Computed values

mBEEF gives BaAu2Ga2 (I4/mmm) an E<sub>f</sub> of -0.72 eV/atom. DFT-LDA predicts that Al<sub>4</sub>Ga<sub>3</sub>Sr (P4/mmm) has an E<sub>f</sub> of -0.21 eV/atom. SevenNet-l3i5 (machine-learned potential) predicts that Li2SiSe2S (Cc) has an E<sub>f</sub> of -0.93 eV/atom. r2SCAN meta-GGA predicts that GaIn<sub>5</sub>AsP<sub>3</sub>Sb<sub>2</sub> (P1) has an E<sub>f</sub> of -0.29 eV/atom. DFT (PBEsol) predicts that ordered Ba<sub>0.25</sub>Sr<sub>0.75</sub>S (Cmmm) has an E<sub>f</sub> of -2.19 eV/atom. DFT-LDA predicts that SnZn<sub>2</sub> (Fm-3m) has an E<sub>f</sub> of 0.17 eV/atom. r2SCAN meta-GGA gives SnSi<sub>5</sub> (C2/m) an E<sub>f</sub> of 0.08 eV/atom. DFT-LDA gives Sr2Zn2Al (Immm) (remark: doubtful: it includes the strain energy of another functional's geometry) an E<sub>f</sub> of -0.23 eV/atom. OFR2 gives PtAlSn (F-43m) an E<sub>f</sub> of -0.67 eV/atom. RPA@r2SCAN gives Ca<sub>2</sub>NCl (R-3m) an E<sub>f</sub> of -1.74 eV/atom. DFT-LDA predicts that CuRhTi (I4mm) (remark: doubtful: it includes the strain energy of another functional's geometry) has an E<sub>f</sub> of -0.47 eV/atom. r2SCAN meta-GGA predicts that In<sub>2</sub>AuPd<sub>2</sub> (P3m1) has an E<sub>f</sub> of -0.45 eV/atom. r2SCAN+D4 predicts that Sr<sub>2</sub>SCl<sub>2</sub> (R-3m) has an E<sub>f</sub> of -2.68 eV/atom. DFT-LDA predicts that Mg<sub>4</sub>GeS<sub>2</sub>O<sub>3</sub> (Cm) (remark: doubtful: it includes the strain energy of another functional's geometry) has an E<sub>f</sub> of -1.90 eV/atom. SevenNet-0 (machine-learned potential) gives Zn<sub>3</sub>Ag<sub>2</sub>Ni (P4/mmm) an E<sub>f</sub> of -0.14 eV/atom. r2SCAN meta-GGA predicts that Au<sub>4</sub>Mn (I4/m) has an E<sub>f</sub> of -0.21 eV/atom. DFT (PBEsol) gives Ni<sub>2</sub>TiCa (P4/mmm) an E<sub>f</sub> of -0.24 eV/atom. r2SCAN meta-GGA gives CdNSe<sub>2</sub>S (P-1) (remark: doubtful: it includes the strain energy of another functional's geometry) an E<sub>f</sub> of 0.19 eV/atom. r2SCAN meta-GGA predicts that Cr2Ru5Ir (I4/mmm) (remark: not the ground state; doubtful) has an E<sub>f</sub> of 0.11 eV/atom. DFT (PBEsol) predicts that PdTaGe (P6<sub>3</sub>mc) has an E<sub>f</sub> of -0.33 eV/atom. HSE06 hybrid DFT gives Cd<sub>5</sub>MgSe<sub>4</sub>Te<sub>2</sub> (P3m1) an E<sub>f</sub> of -0.78 eV/atom. DFT (PBEsol) gives W<sub>4</sub>Nb<sub>2</sub>TaAg (C2/m) an E<sub>f</sub> of 0.20 eV/atom. r2SCAN meta-GGA predicts that Cs2TlPO4 (Imm2) has an E<sub>f</sub> of -2.11 eV/atom. r2SCAN meta-GGA gives ZrHf<sub>2</sub>N (Immm) an E<sub>f</sub> of -0.98 eV/atom.